DFT results

Formula, System, Method, Remark, Transition-state energy (relative to the free gas and the empty glass) [eV]
a-Ta2O5, "reaction Ta-O + HBr → Ta-Br + H-O of one molecule with one Ta-O bond, minimum over the sampled bonds of this type", rev-vdW-DF2 on r2SCAN+rVV10 geometries, "barely checked against measurements; a learned potential made the glass; probably about 0.2 eV too low, to judge by coupled cluster on molecules; the search is unsure in glasses with a metal; the molecule may have easier ways to react; the attacked bond doesn't fully break", 0.74
a-TiSi2O6, "reaction Ti-O + NH3 → Ti-NH2 + H-O of one molecule with one Ti-O bond, for one representative 1.93 Å Ti–O bond, attacked Ti coordinated by 5 O, leaving O by 3 Ti, at 92° and 128° to the breaking bond", r2SCAN+rVV10, "barely checked against measurements; a learned potential made the glass; other bonds change too; probably about 0.2 eV too low, to judge by coupled cluster on molecules; the search is unsure in glasses with a metal", 0.94